First-principles data

crystal & system & theory & Mo 4d contribution to the orbital occupied by the extra electron in the fragmented anion [%] & Cl 3p contribution to the orbital occupied by the extra electron in the fragmented anion [%] & O 2p contribution to the orbital occupied by the extra electron in the fragmented anion [%] & portion of the attached electron's MO in the fragmented anion not spanned by the occupied free-atom shells [%] & RMS radius of the excess-electron orbital in the fragmented anion [Å] \\
\hline
gaseous MoO2Cl2(OMe2) & name: dichloro(dimethyl ether)dioxomolybdenum & ωB97M-V//ωB97X-D3(BJ) & 60 & 17 & 17 & 5 & 1.6 \\